Computed values

DFT-r2SCAN gives cubic AgCu4Sr in F-43m, no. 216 an EFG tensor eigenvalue Vzz for Sr of 0.00 ×10²¹ V/m², an EFG tensor eigenvalue Vzz for Cu of -4.73 ×10²¹ V/m², an asymmetry parameter η of the Cu EFG tensor of 0.00, a magnitude of the Cu quadrupole coupling constant of 25.1 MHz, a highest Cu NQR frequency of 12.6 MHz and an EFG tensor eigenvalue Vzz for Ag of 0.00 ×10²¹ V/m².